Computed values

- Pb2HfTiO6 (P4mm), at 10 GPa: PET-OMat-S (machine-learned potential) cell volume per atom 13 Å³ per atom
- Ag2Nb2O3Se3 (R3), on the lattice of Na2Nb2O3Se3: GGA-PBE density of states N(E) averaged over approximately EF ± 0.2 eV 0.581 states/eV per atom
- MgGeN2 (P3m1): MS2 (remark: without LO-TO splitting) top zone-centre optical mode 816 cm⁻¹
- InGa3N4 (Cm), -3% biaxial strain in the (100) plane: GGA-PBEsol a-axis lattice constant 12.15 Å, b 3.168 Å, cell parameter along the c axis 5.508 Å, mass density 6.662 g/cm^3, mean NN distance 1.942 Å, shortest center-to-vertex distance in the Ga coordination polyhedron 1.901 Å
- GdFeAl (Amm2): PBE+U largest single-site spin moment (m_max) 7.100 μB
- Tb4Mn7Si6 (Im-3m): GGA-PBE cell volume per atom 17 Å³ per atom
- HfZrTiSe6, two-dimensional structure: GGA-PBEsol electron affinity 5.3 eV
- anatase titanium dioxide (I41/amd): rigid-ion Morse (force field) lowest q = 0 optical phonon frequency ν_opt (minus sign if imaginary) 258.0 cm⁻¹
- Ti2YScO6 (P3m1): GGA-PBEsol density of states N(E) averaged over approximately EF ± 0.2 eV 0.448 states/eV per atom, spin polarisation near the Fermi level 84.52 %, largest single-site spin moment (m_max) 0.770 μB
- Zn2AlTaO6 (Fm-3m): MACE-MPA-0 (machine-learned potential) (remark: without LO-TO splitting) top zone-centre optical mode 912 cm⁻¹
- Hf3Ti2MoN6 (Pm): r²SCAN density of states N(E) averaged over approximately EF ± 0.4 eV 0.357 states/eV per atom
- MgCdGeSiO6 (R3), -1.5% biaxial strain in the (0001) plane: PET-MAD-S 1.6 (machine-learned potential) elastic strain energy 7.050 meV atom⁻¹, average in-plane normal stress (+ tensile, − compressive) -7.625 GPa
- Na3Au (Fm-3m): LDA bulk modulus B0 29 GPa
- layered lithium niobite, +0.5% biaxial strain in the (11-20) plane: GGA-PBEsol lowest q = 0 optical phonon frequency ν_opt (minus sign if imaginary) 67.20 cm⁻¹, mean clamped-ion dielectric constant 8.528, long-wavelength refractive index n∞ averaged over polarisation directions 2.920
- Na2HCl (R-3m): HSE06@PBE calculated band gap Eg 5.1 eV
- SnSiO4 (Cmmm), +1.6% biaxial strain in the (100) plane, other dimensions held: rigid-ion Morse (force field) elastic strain energy 8.599 meV atom⁻¹, average in-plane normal stress (+ tensile, − compressive) 8.204 GPa
- RbKCu2O4 (Amm2), +1.6% biaxial strain in the (001) plane: MACE-MPA-0+D3(BJ) (machine-learned potential) (remark: doubtful: it relaxed to a cell whose proportions differ from the given one's by over 8%) cell volume per atom 18 Å³ per atom
- Ta4CN3 (Pm-3m): SCAN density of states N(E) averaged over approximately EF ± 0.2 eV 0.405 states/eV per atom
- HfWN2 (P-6m2): GGA-PBEsol E_f -1.1 eV atom⁻¹
- TiNbC2 (R-3m), +1.8% shear strain between [1-100] and [11-20]: GGA-PBE density of states N(E) averaged over approximately EF ± 0.2 eV 0.320 states/eV per atom, average Fermi velocity 6.045 10⁵ m/s, elastic strain energy 2.213 meV atom⁻¹, shear stress component 3.687 GPa
- CaTiO2S (P3m1): MACE-MPA-0 (machine-learned potential) cell volume per atom 14 Å³ per atom
- In3Cu5O4 (C2/m): LDA density of states N(E) averaged over approximately EF ± 0.4 eV 0.203 states/eV per atom
- ruthenium monosilicide (P63/mmc), started as NiAs type: PET-OMat-S (machine-learned potential) total-energy difference E − E_P213 231.5 meV atom⁻¹
- Ti3Cu2Ag (Pmmn): LDA density of states N(E) averaged over approximately EF ± 0.4 eV 0.587 states/eV per atom